the (001) CdAs surface [Pbca, No. 61] (slab thickness = 4.1 Å) was studied in MACE-MPA-0 (machine-learned potential), where its surface energy equals 0.37 J/m2.
An Ag-for-Pd substitution in InPd₂Sr₂ [C2/c, No. 15] (25% Ag doping) was studied in r2SCAN, where its density of states within about 0.4 eV of the Fermi level equals 0.481 states/eV per atom.
Within rev-vdW-DF2, the (110) chalcopyrite magnesium silicon nitride surface (slab thickness = 6.5 Å) is found to have an electron affinity of 3.21 eV.
Cd substituting for Ga (site 2 of 3) in Ga3Al3N5P [P3m1] (1 in 9) was studied in PET-OMat-S (machine-learned potential), where its substitution energy equals 1.83 eV.
hafnium silicon selenide [P4/nmm, No. 129] was studied in HSEsol, where its theoretical band gap equals 0.00 eV.
SnCdPbTe₃ [Cm, No. 8] was studied in PBE, where its theoretical band gap equals 0.00 eV.
Within PBEsol, SrCaZnN2 [Cmcm] is found to have a mean electron effective mass of 0.35 m_e.
Within r²SCAN+D3(BJ), a freestanding sheet of portlandite (CaH₂O₂) (2 layers thick) is found to have an ionization energy of 5.17 eV.
Within PBE, Co₃TiHf₂Ge₂Si [Pm, No. 6] (remark: doubtful: it includes the strain energy of another functional's geometry) is found to have a formation energy of -0.62 eV/atom.
Within r2SCAN, a neutral Mg-site vacancy in Zn₂CdMgTe₄ [P-4m2, No. 115] (32-atom cell, chemical potentials of the pure elements) (remark: doubtful: it includes the strain energy of another functional's geometry) is found to have a formation energy of 4.05 eV.
Within PBEsol, Zr₅HfN₆O₃ [Cm, No. 8] (remark: doubtful) is found to have a mean electron effective mass of 1.65 m_e.
A Ga-for-Si substitution (site 4 of 4) in SnSi₄C₅ [P3m1, No. 156] (on 1 of 16 sublattice sites) was studied in r2SCAN, where its substitution energy equals 1.73 eV.
A freestanding sheet of ZnTa₂Se₅ was studied in PBE, where its mean distance to the nearest neighbour equals 2.496 Å, its height between the outermost atoms equals 4.643 Å, its lattice constant a equals 3.565 Å, its lattice constant b equals 15.94 Å and its mean distance from Zn to its 4 nearest neighbours equals 2.437 Å.
the (110) AlInN₂ surface [I-42d, No. 122] (slab thickness = 6.6 Å) was studied in PBE, where its ionization energy equals 5.24 eV.
Within PBEsol, Se substituting for N in AlN [F-43m] (1 in 27) is found to have a substitution energy of 4.88 eV.
orthorhombic ZnSiN2 [Pna21] was studied in PBEsol (remark: doubtful: it includes the strain energy of another functional's geometry), where its formation energy equals -0.92 eV/atom.
A C-for-N substitution (site 1 of 3) in Zr₄HfN₅ [C2/m, No. 12] (on 1 of 15 sublattice sites) was studied in MACE-MPA-0 (machine-learned potential), where its substitution energy equals 1.27 eV.
A S-for-P substitution in Al₂NP [R-3m, No. 166] (on 1 of 7 sublattice sites) was studied in SCAN (remark: doubtful: it includes the strain energy of another functional's geometry), where its substitution energy equals -0.88 eV.
Within MACE-MPA-0+D3(BJ) (machine-learned potential), Sb₂STe₂ [R3m, No. 160] is found to have a lowest optical phonon at the zone centre (negative if imaginary) of 59.65 cm⁻¹.
the (100) GaSc₂N₃ surface [Cmc2₁, No. 36] (slab thickness = 10.7 Å) was studied in HSE06, where its theoretical smallest direct gap equals 1.886 eV.
Within HSE06, the (110) zinc tin antimonide surface [I-42d, No. 122] (slab thickness = 6.7 Å) is found to have an ionization energy of 4.92 eV.
The (100) surface of MgSb2O6 [P42/mnm] (9.4 Å film) was studied in r²SCAN+D4, where its ionization energy equals 8.59 eV.
Within PBE, the (100) AuCoGe₂ surface [Pmn2₁, No. 31] (slab thickness = 5.5 Å) is found to have a surface energy of 0.94 J/m2.
Within PBE, the (11-20) InScYN₃ surface [P3m1, No. 156] (slab thickness = 10.1 Å) is found to have a mean distance to the nearest neighbour of 2.180 Å, a distance between the film's outermost nuclei of 8.596 Å and a shortest distance between two atoms of 2.046 Å.
Be3CuO4 [Amm2] was studied in PBEsol, where its density of states within about 0.4 eV of the Fermi level equals 0.402 states/eV per atom and its largest spin moment on one atom equals 0.000 μB.
Cd₃ZnGe₂Si₂O₁₂ [P1, No. 1] was studied in MACE-MPA-0 (machine-learned potential), where its bulk modulus equals 200 GPa.
BiSb3Se4Te2 [Pm] was studied in SevenNet-l3i5+D3(BJ) (machine-learned potential), where its volume equals 28.2 Å³/atom.
In₂TeS [Pmn2₁, No. 31] was studied in PET-MAD-S 1.6+D3(BJ) (machine-learned potential), where its volume equals 27.8 Å³/atom.
Within LDA, the (11-20) indium bismuthide surface [P6₃/mmc, No. 194] (slab thickness = 4.3 Å) is found to have a theoretical band gap of 0.00 eV.
TaRuO4 [Cmmm] was studied in LDA, where its density of states within about 0.2 eV of the Fermi level equals 0.632 states/eV per atom.
Within PET-OMat-S+D3(BJ) (machine-learned potential), Sb₂SeTe₂ [R3m, No. 160] is found to have a formation energy of -0.16 eV/atom.
the (100) BiGaFeMn surface [Pmn2₁, No. 31] (slab thickness = 6.2 Å) was studied in PBEsol, where its density of states within about 0.2 eV of the Fermi level equals 0.733 states/eV per atom, its spin polarisation near the Fermi level equals -37.06 % and its largest spin moment on one atom equals 3.247 μB.